Within HSE06 on r2SCAN geometries, an In atom (neighbours O at 2.13, 2.17 and 2.17 Å; H at 2.04 Å; nearest metal Ga at 3.35 Å; 2.04 Å from the defect) with the most spin in its sphere at an O vacancy holding one H (charge 0; as H on metal; the missing O was bonded to 4 In; nearest metals In at 2.2 Å, In at 2.3 Å, In at 2.6 Å, In at 2.7 Å and Ga at 3.6 Å) in a-InGaZnO4 (low density, 5.53 g/cc) (remark: a learned potential made the glass; this form is never the stable one in HSE06) is found to have a s-projected atomic spin population (PAW sphere) of 0.229 electrons, a p-projected spin density integrated over the atomic PAW sphere of 0.069 electrons and an on-site d spin population (PAW sphere) of 0.010 electrons.